Calculated properties

Q: What does r2SCAN meta-GGA give for As2 Ba1 Ir1 Mn1 [I-4m2]?
A: The elastic constant (C11) is 127 GPa, the elastic constant (C12) is 34.7 GPa, the elastic constant (C13) is 59.5 GPa, the elastic constant (C33) is 96.9 GPa, the elastic constant (C44) is 36.5 GPa and the elastic constant (C66) is 37.7 GPa.

Task: estimate the r2SCAN meta-GGA result for Ge2 Sb1 Y5 [I4/mcm].
Answer: elastic constant (C11) 122 GPa, elastic constant (C12) 27.0 GPa, elastic constant (C13) 47.6 GPa, elastic constant (C33) 99.5 GPa, elastic constant (C44) 45.3 GPa and elastic constant (C66) 34.2 GPa

Q: What does r2SCAN meta-GGA give for Co1 Ga2 Sc2 [C2/m]?
A: The elastic constant (C44) is 71.1 GPa, the elastic constant (C55) is 61.9 GPa, the elastic constant (C66) is 50.9 GPa, the elastic constant (C15) is -2.8 GPa, the elastic constant (C25) is 17.1 GPa and the elastic constant (C35) is -7.8 GPa.

Q: What does r2SCAN+rVV10 give for C2H4NaO6P [P2/c]?
A: The elastic constant (C11) is 49.3 GPa, the elastic constant (C12) is 13.0 GPa, the elastic constant (C13) is 27.5 GPa, the elastic constant (C22) is 34.1 GPa, the elastic constant (C23) is 15.1 GPa and the elastic constant (C33) is 43.8 GPa.

Q: What does r2SCAN meta-GGA give for Co1 Ti1 Zn1 [Cmcm]?
A: The elastic constant (C44) is 77.9 GPa, the elastic constant (C55) is 109 GPa and the elastic constant (C66) is 61.6 GPa.

Q: What does r2SCAN meta-GGA give for Mo8 Ta1 V3 [Cmmm]?
A: The elastic constant (C11) is 357 GPa, the elastic constant (C12) is 163 GPa, the elastic constant (C13) is 215 GPa, the elastic constant (C22) is 434 GPa, the elastic constant (C23) is 156 GPa and the elastic constant (C33) is 380 GPa.

Q: What does r2SCAN meta-GGA give for CoIr4 [R-3m]?
A: The elastic constant (C11) is 666 GPa, the elastic constant (C12) is 199 GPa, the elastic constant (C13) is 166 GPa, the elastic constant (C33) is 637 GPa, the elastic constant (C44) is 169 GPa and the elastic constant (C14) is -41.7 GPa.

Q: What does r2SCAN+U give for F4 Ni1 Sn1 [P-1]?
A: The elastic constant (C24) is 7.1 GPa, the elastic constant (C25) is 8.3 GPa, the elastic constant (C26) is 4.7 GPa, the elastic constant (C34) is 0.7 GPa, the elastic constant (C35) is 15.8 GPa and the elastic constant (C36) is 2.3 GPa.

Q: What does r2SCAN meta-GGA give for Ba2 O16 Ti7 [R-3]?
A: The elastic constant (C11) is 261 GPa, the elastic constant (C12) is 194 GPa, the elastic constant (C13) is 131 GPa, the elastic constant (C33) is 391 GPa, the elastic constant (C44) is 109 GPa and the elastic constant (C14) is 5.4 GPa.

Q: What does r2SCAN meta-GGA give for Ca1 Ge2 S4 [Pnma]?
A: The elastic constant (C11) is 59.7 GPa, the elastic constant (C12) is 35.2 GPa, the elastic constant (C13) is 31.5 GPa, the elastic constant (C22) is 65.6 GPa, the elastic constant (C23) is 33.6 GPa and the elastic constant (C33) is 88.9 GPa.

Q: What does r2SCAN meta-GGA give for Co1 K3 O2 [Pnma]?
A: The elastic constant (C44) is 9.7 GPa, the elastic constant (C55) is 9.7 GPa and the elastic constant (C66) is 14.1 GPa.

Task: estimate the r2SCAN meta-GGA result for La1 N3 V1 [P1].
Answer: elastic constant (C44) 49.7 GPa, elastic constant (C55) 91.2 GPa, elastic constant (C66) 80.9 GPa, elastic constant (C14) 7.5 GPa, elastic constant (C15) 20.1 GPa and elastic constant (C16) 8.3 GPa

Q: What does r2SCAN meta-GGA give for Pd4 Pt1 Y5 [P4/mmm]?
A: The elastic constant (C11) is 154 GPa, the elastic constant (C12) is 76.5 GPa, the elastic constant (C13) is 74.9 GPa, the elastic constant (C33) is 153 GPa, the elastic constant (C44) is 32.5 GPa and the elastic constant (C66) is 32.7 GPa.

Task: estimate the r2SCAN meta-GGA result for Ca1 Rh4 Sb3 Sr2 [P-4m2].
Answer: elastic constant (C11) 121 GPa, elastic constant (C12) 67.2 GPa, elastic constant (C13) 80.6 GPa, elastic constant (C33) 135 GPa, elastic constant (C44) 32.6 GPa and elastic constant (C66) 36.6 GPa

Q: What does r2SCAN+rVV10 give for C6H8K2O8 [P21/c]?
A: The elastic constant (C11) is 46.8 GPa, the elastic constant (C12) is 8.6 GPa, the elastic constant (C13) is 21.4 GPa, the elastic constant (C22) is 51.3 GPa, the elastic constant (C23) is 31.3 GPa and the elastic constant (C33) is 67.9 GPa.

Q: What does r2SCAN+rVV10 give for Bi2 Sb1 Se4 [C2/m]?
A: The elastic constant (C44) is 7.9 GPa, the elastic constant (C55) is 13.2 GPa, the elastic constant (C66) is 6.3 GPa, the elastic constant (C15) is -5.2 GPa, the elastic constant (C25) is -1.8 GPa and the elastic constant (C35) is -0.2 GPa.